Calculated properties

We ran r2SCAN on KNa7Ba4Mg4(PO4)8 (P1) and found that its D_calc is 3.88 g cm⁻³, its formation energy with respect to competing phases is 3 meV per atom and its cohesive energy is 5.33 eV per atom.
When RbTi5N6 (P-3m1) is calculated with r2SCAN, the D_calc is 5.22 g cm⁻³, the formation energy with respect to competing phases is 39 meV per atom, the cohesive energy is 6.04 eV per atom and the N(EF) is 0.30 per eV per atom.